Calculated properties

reaction Ru(CH2CHCH2)(CH2CHCH)(cod)* → Ru(CH2CHCH2)(cod)* + CH2CHCH* on Ru(0001), cod: 1,5-cyclooctadiene by rev-vdW-DF2 (remark: this method puts whole depositions too far uphill) -> reaction energy (each species adsorbed separately) -0.14 eV